At the r²SCAN+D3(BJ) level, LaThSe4Cl4 (space group C2) (remark: doubtful: the cell and its end members may not have kept one structure) shows an E_mix (ref. ThSe2Cl2 and LaSe2Cl2, both C2/m) of -17.45 meV per atom.